DFT results

When pentane-2,4-dionate on the Ru(0001) surface (1.59 nm² cell, acac: acetylacetonate) is calculated with rev-vdW-DF2 (remark: not checked against measurements), the integral formation energy per adsorbate at 0.6 nm⁻² coverage, vs. CH₄(g), H₂O(g) and H₂(g) is 3.56 eV, the integral formation energy per adsorbate at 1.3 nm⁻² coverage, vs. CH₄(g), H₂O(g) and H₂(g) is 3.57 eV, the integral formation energy per adsorbate at 1.9 nm⁻² coverage, vs. CH₄(g), H₂O(g) and H₂(g) is 3.62 eV, the integral formation energy per adsorbate at 2.5 nm⁻² coverage, vs. CH₄(g), H₂O(g) and H₂(g) is 3.84 eV, the integral formation energy per adsorbate at 3.1 nm⁻² coverage, vs. CH₄(g), H₂O(g) and H₂(g) is 3.97 eV and the integral formation energy per adsorbate at 3.8 nm⁻² coverage, vs. CH₄(g), H₂O(g) and H₂(g) is 4.31 eV. When the transition state in the aqueous cleavage of the Ge-H bond of GeH2(GeH3)-H (a cluster model of germanium) by F⁻ (3 further explicit waters, etchant at 1 mol/L, direct path with no adduct; at this point: Ge-F forms, Ge-H breaks and H transfer) is calculated with B3LYP-D4/C-PCM, the length of the Ge–H bond to the leaving group is 2.088 Å, the imaginary frequency magnitude is 585 cm-1, the Ge···F distance for the bond being formed is 1.894 Å and the forming bond–leaving group bond angle is 176 °. We ran optB88-vdW//rev-vdW-DF2 on the elementary step MoO₂(C₂H₅)F* + H* → MoO₂F* + C₂H₆* on Mo(110) (remark: the same calculation in rev-vdW-DF2 missed its lab check; the saddle is only one stage's, and another may be higher; DFT didn't follow the whole path) and found that its transition-state energy relative to the separately adsorbed reactants is 0.70 eV. We ran DD-r²SCAN on a silicon monovacancy (VSi) in quartz (silicon(IV) oxide) [#154] (total magnetization (μB): 0 for q = 0, 1 for q = -1, metastable minimum for q = 0) (remark: may be a broken-symmetry spin state; one charge is never the lowest (negative U); such values missed their lab check) and found that its E(q = 0, Req of q = -1) − E(q = 0, Req of q = 0) is 2.44 eV and its E(q = -1, Req of q = 0) − E(q = -1, Req of q = -1) is 1.84 eV. When F-43m InP with [Si_In] = 1.2×10²¹ cm⁻³ (6.25% of In sites) (periodic impurity array (q = 0), undoped r2SCAN+rVV10 latt. params., w/o SOC) is calculated with r²SCAN (remark: not checked against measurements; the sampled k-points may miss some valleys), the height of the Fermi level above the conduction band bottom is 0.950 eV. When one Na atom on a free-standing trigonal-prismatic (1H) MoSe₂ monolayer lacking one Se atom in the upper face and the Se atom directly beneath it is calculated with RPBE on r²SCAN+rVV10 geometries (remark: the same calculation in r2SCAN+rVV10 missed its lab check), the binding energy at the most stable site, relative to the free atom (positive = bound) is 1.66 eV, the energy at the top of the pass-through barrier, relative to the atom far from the sheet is 2.82 eV, the energy of the lowest-energy site referenced to the adatom on the pristine sheet is -1.11 eV and the saddle-point energy for permeation through the sheet, relative to an adatom on the pristine sheet is 3.36 eV. When the transition state of the gas-phase reaction Si(CH3)3(N(CH3)2) + SiH(NH2)3 → SiH(CH3)3 + Si(NH2)3(N(CH3)2) (singlet path; second reactant: a molecular model of a hydride on nitride; surface modeled: silicon nitride) is calculated with ωB97X-D3(BJ), the imaginary frequency magnitude is 163 cm-1 and the net Hirshfeld charge on the first reactant moiety is 0.00 e. We ran CCSD(T)//ωB97X-D3(BJ) on the gas-phase ion-pair formation e⁻ + V(OiPr) → V⁺ + OiPr⁻ + e⁻ (remark: not checked against measurements) and found that its reaction threshold energy from thermochemistry at 0 K is 9.03 eV.